| formula | space group | system | method | remark | electron effective mass [m0] |
|---|---|---|---|---|---|
| C16H12Se2 | P21/c | - | mBEEF | doubtful: the result may have an error that comes from the set-up or the analysis | 7.90 |
| Ag$_2$CdSiS$_3$Te | Cm, monoclinic | +2.4% biaxial strain in the (001) plane | PBEsol | - | 0.13 |
| rhombohedral UCaO$_4$ | - | - | PBEsol | doubtful: two programs disagree under PBEsol | 3.87 |
| KAuCl4 | C2/c | on the lattice of RbAuCl4 | PBEsol | doubtful | 4.18 |
| SrPtF6 | Fm-3m | +4.5% biaxial strain in the (001) plane, other dimensions held | PBEsol | doubtful | 1.71 |
| Se$_2$S | P2$_1$, monoclinic | at 4 GPa | LDA | - | 0.27 |
| ScLaSe$_3$ | P2$_1$/m, monoclinic | - | LDA | - | 0.78 |
| SiTe | Cmc21 | +1.5% uniaxial strain along [001] | TASK | doubtful | 0.54 |